Simulation summary

* a-InGaZnO₄ obtained at a quenching rate of 270 K ps⁻¹, O atom (bonded to 1 In and 3 Zn at 2.01 to 2.06 Å), defect-free, quenched sample 5: LAK on r²SCAN geometries (remark: such values missed their lab check; a learned potential made the glass; the sign means little, as η is near 1) quadrupole coupling C_Q of ¹⁷O -1.63 MHz
* gadolinium-doped HfO₂ in the polar Pca2_1 phase, Gd on 6.25% of cation sites with compensating V_O on 1.56% of O sites, (001) film at +2% biaxial strain, one quasi-random Hf30Gd2O63 cell: r²SCAN+rVV10 density 10.038 g/cm³, effective polar phonon frequency 280 cm-1
* C (Fd-3m), H migration by the interstitial mechanism, path: the lowest for long-range travel, charge -1: HSE06 hybrid DFT migration barrier 2.46 eV
* Sb-doped 3C-SiC (F-43m, 7.6×10²⁰ cm⁻³, 1.56% of C sites substituted), periodic array of neutral dopants, at the undoped r2SCAN lattice, no spin-orbit coupling: LAK on r²SCAN geometries (remark: not checked against measurements) Fermi level above the conduction band edge (undoped host with as many electrons in jellium) 0.411 eV
* dissociative ionization of gas-phase CHF₂CF₂CH₂F by electron impact to give CHF₂CFCH₂F⁺ + F + 2e⁻, parent molecule: 1,1,2,2,3-pentafluoropropane: r²SCAN-D4//ωB97X-D3(BJ) thermochemical threshold energy at 0 K 13.59 eV
* 3-layer stack of MoSi2N4 in AbBcBbA BcCaCcB AbBcBbA stacking, sites lettered from the bottom, anions in capitals: optB86b-vdW (remark: not checked against measurements) lattice constant (fixed at the lone layer's) 2.903 Å, interlayer binding energy (per interface) 26.86 meV/Å², electrostatic potential step (vacuum above minus below) 0.0 mV, out-of-plane 2D polarization (positive upward) 0.000 pC/m
* gas-phase dissociative ionization e⁻ + nBuSH → nBu⁺ (rearranged) + SH + 2 e⁻, parent molecule: 1-butanethiol: ωB97M-V//ωB97X-D3(BJ) (remark: not checked against measurements) thermochemical threshold energy at 0 K 10.10 eV
* gaseous Si(allyl)Me3, name: (allyl)trimethylsilane: ωB97M-V//ωB97X-D3(BJ) C 2p share of the orbital emptied by vertical ionization 87 %, Si 3p share of the orbital emptied by vertical ionization 6 %, H 1s share of the orbital emptied by vertical ionization 4 %, root-mean-square radius of the orbital emptied by vertical ionization 1.9 Å
* dissociative (e,2e) reaction of gas-phase CoO leading to O⁺ and atomic Co: r²SCAN-D4//ωB97X-D3(BJ) (remark: not checked against measurements; the double hybrid and the other functionals disagree) thermochemical threshold energy at 0 K 18.19 eV
* 4H-SiC, carbon divacancy, 4H polytype, charge -1, spin 1/2, on the quasi-cubic site of C and the quasi-cubic site of C, about C1 symmetry, nucleus: C with 4 Si at 1.88 Å, 1.88 Å from the atom with the most spin: HSE06 hybrid DFT principal ¹³C hyperfine value (smallest in size) 15.7 MHz, principal ¹³C hyperfine value (middle in size) 16.0 MHz, principal ¹³C hyperfine value (largest in size) 25.1 MHz, core-polarization part of the isotropic ¹³C hyperfine coupling -2.33 MHz
* alpha-quartz SiO₂, Ge substitutional on Si adjacent to the O self-interstitial, charge +1, spin 1/2, about C1 symmetry, nucleus: Si with 4 O at 1.61 to 1.64 Å, 3.22 Å from the atom with the most spin: r²SCAN on HSE06 geometries net spin on the atom (in its Voronoi cell) 0.000 electrons
* monoclinic ZrO₂, Co substitutional on Zr, net spin 5 μB at charge 0 and 4 μB at charge -1: HSE06 + one-dimensional multiphonon theory (remark: the host also self-traps holes; from an extrapolated curve; near or past the s-wave limit, so it only shows fast capture; such values missed their lab check badly, and real capture can be far faster) direct multiphonon capture cross-section at 300 K (hole capture at charge -1) 5.6e-13 cm², direct multiphonon capture cross-section at 150 K (hole capture at charge -1) 1.2e-12 cm², direct multiphonon capture cross-section at 450 K (hole capture at charge -1) 3.4e-13 cm², direct multiphonon capture coefficient at 300 K (hole capture at charge -1) 3.6e-06 cm³/s, activation energy of the capture cross-section near 300 K (hole capture at charge -1) -0.03 eV
* AlHF2 adsorbed on Mo(110): optB88-vdW//rev-vdW-DF2 (remark: the same calculation in rev-vdW-DF2 missed its lab check on binding energies; a bond is so stretched that an adsorbate may be little more than its pieces) harmonic free energy of adsorption at 10 Pa (200 °C) -1.17 eV, harmonic free energy of adsorption at 10 Pa (300 °C) -0.92 eV, harmonic free energy of adsorption at 10 Pa (400 °C) -0.68 eV
* TiC (No. 225), (111) slab, 17.5 Å slab, with a stepped cut in a cell of 6.12 × 6.12 Å at 60°, for the Ti atom 1.28 Å below the outermost atom: r2SCAN meta-GGA (remark: r2SCAN probably overstates the clean faces' magnetism) Bader charge 1.58 e, shortest Ti-C distance 2.015 Å, atomic magnetic moment 0.06 μB
* gaseous RuBr(CO)3, name: bromotricarbonylruthenium: ωB97M-V//ωB97X-D3(BJ) (remark: not checked against measurements; unsure, as CCSD(T) disagrees) adiabatic electron affinity 2.59 eV
* amorphous HfO2 with 6.7 OH per nm², reaction O-[C6H11]* + Hf(NMe2)4 → O-Hf(NMe2)3* + [C6H11]NMe2 (Hf(NMe2)4 = tetrakis(dimethylamido)hafnium) at a full inhibitor layer of 3-hexyne (bound by hexyne + H* → C6H11*; 2.5 per nm²), less one molecule per cell,, 1.19 nm² cell: HSE06-D3(BJ)//r²SCAN+rVV10 (remark: not checked against measurements; an unconfirmed saddle; one patch of a glass that a learned potential made) transition-state energy (relative to the separated reactants) 0.29 eV, activation barrier (from the adsorbed state) 1.46 eV
* gas-phase dissociation ReO2(OMe) → ReO2 + OCH3: PBE0-D3(BJ)//ωB97X-D3(BJ) (remark: not checked against measurements) bond dissociation energy at 0 K 4.62 eV
* Ni₂LaGe₂ (No. 139), r2SCAN structure: GGA-PBEsol mean Fermi velocity 4.61 ×10⁵ m/s
* clean RuAl(110), surface Ru atom (bonded to H, 6 Al and 4 Ru, and to C of the adsorbate; level with the adsorbate-free surface's top heavy atom) beside reacted Sn(NMe2)4 (split into C6H18N3Sn (on Al and Ru) and C2H6N (on Al and Ru)), coverage 1.00 per nm²: r²SCAN on r²SCAN+rVV10 geometries (remark: other products may be lower) Bader charge of Ru (ground state) -1.63 e, Bader charge of Ru (with the core hole, counting its charge) -1.50 e
* Si₂N₂O glass, reaction Si-O + NH3 → Si-NH2 + H-O of one molecule with one Si-O bond, at one 1.61 Å bond picked as typical, with the attacked Si bonded to 1 O and 3 N, and the leaving O to 2 Si at an angle of 163° to the bond: r²SCAN on r²SCAN+rVV10 geometries (remark: not checked against measurements; a learned potential made the glass; other bonds change too) energy of the molecule beside the bond before it reacts (relative to the free gas and the empty glass) -0.39 eV
* zinc-blende GeSi (F-43m), La on Ge's site, ordered model, charge -1, La relaxed off the site, like an interstitial beside a vacancy, no free-carrier scattering, 1e20 defects/cm³: r²SCAN + T-matrix and Boltzmann transport (remark: this method missed its lab check on dopants that give free carriers; the real, disordered material conducts heat much less well; rough, as an atom is too loosely held to be harmonic) mean phonon-defect scattering rate (0.5 THz) 0.23 ns⁻¹, mean phonon-defect scattering rate (1 THz) 100 ns⁻¹, mean phonon-defect scattering rate (1.5 THz) 170 ns⁻¹, mean phonon-defect scattering rate (2 THz) 210 ns⁻¹, mean phonon-defect scattering rate (3 THz) 160 ns⁻¹, mean phonon-defect scattering rate (4 THz) 140 ns⁻¹
* the aqueous oxidation of the Si-H bond of Si(SiH3)3-H (a cluster model of silicon) by H2O2 with HF, 3 further explicit waters, etchant at 1 mol/L, its parts already together, one-step oxidation: ωB97M-V/SMD//B3LYP-D4 (remark: this method missed its lab check; B3LYP-D4 and ωB97M-V disagree, so the saddle may be misplaced; probably too high, as this functional overestimates saddles with a long O-O bond) gas-phase electronic part of the Gibbs energy barrier at 25 °C 129.4 kJ/mol, continuum solvation part of the Gibbs energy barrier at 25 °C -5.1 kJ/mol, zero-point part of the Gibbs energy barrier at 25 °C -10.4 kJ/mol, thermal enthalpy part of the Gibbs energy barrier at 25 °C 2.3 kJ/mol, entropic (-TΔS) part of the Gibbs energy barrier at 25 °C 47.2 kJ/mol
* AlAs, As-on-Al antisite, charge +2, atom: As with 4 As at 2.48 Å, part of the defect: r2SCAN meta-GGA Bader charge of As (ground state) 0.08 e, change in the Bader charge of As (from the perfect crystal) 2.07 e
* amorphous In-Ga-Zn oxide (In:Ga:Zn = 1:3:2), O atom (bonded to 1 In and 2 Zn at 1.94 to 2.10 Å), defect-free, quenched sample 1: r2SCAN meta-GGA (remark: such values missed their lab check; a learned potential made the glass) quadrupole coupling C_Q of ¹⁷O 3.09 MHz, field-gradient asymmetry η 0.62